VZr16Pb15O48 in P1 was studied in r²SCAN, where its density equals 7.70 g/cm^3, its energy relative to competing phases equals 73 meV/atom and its E_coh per atom equals 6.15 eV per atom. Sr2Sn3O8 in P63mc was studied in r2SCANh, where its total magnetic moment per atom equals 0.0 μB per atom.